Computed values

Calculations on the Σ3 (771)/(113) asymmetric tilt boundary with a [1-10] tilt axis in diamond-structured Si with r2SCAN meta-GGA (remark: not checked against measurements; may not be converged) yield a work of separation, W$_{sep}$ of 2.91 J/m2.

With ωB97M-V with measured sublimation enthalpies and rev-vdW-DF2's formation energy of the solid, we obtain for the reaction 2 Co(acac)2(g) + 9 AlH3(N(CH3)3)(g) → Co2Al9(s) + 5 N(CH3)3(g) + 4 CH3CHCH2(g) + 4 C2H4(g) + 4 HCN(g) + 8 CO(g) + 47/2 H2(g) (acac: acetylacetonate) (remark: this method missed its lab check) a ΔH$_{r}$ at 298 K of 15.02 eV.

With r2SCAN+rVV10//rev-vdW-DF2, we obtain for CNH(a) → NH(a) + C(a) on the ruthenium (10-15) surface (remark: the same calculation in rev-vdW-DF2 missed its lab check) an activation energy (E$_{a}$) relative to the adsorbed reactant state of 1.11 eV.

With transition-state theory on ωB97M-V//r2SCAN+rVV10, we obtain for the reaction [C4H9O3P]H* + Hf(NMe2)4 → [C4H9O3P]Hf(NMe2)3* + HNMe2 (Hf(NMe2)4 = tetrakis(dimethylamido)hafnium) at a full inhibitor layer of butylphosphonic acid (bound by BuPO3H2 + OH* → PC4H10O3* + H2O; 0.7 per nm²) on methyl-terminated amorphous SiO$_{2}$ with residual OH (2.8 Si-CH$_{3}$ and 1.4 OH per nm²), a model of SiOCH (supercell area 1.45 nm², p$_{gas}$ = 10 Pa) (remark: not checked against measurements; one patch of a glass that a learned potential made; the slab may have a lower form; with estimated vibrations) an Arrhenius activation energy for desorption of the gaseous product at 250 °C of 0.79 eV and a lg(k$_{des}$/s⁻¹) for gaseous product desorption, T = 250 °C of 10.1.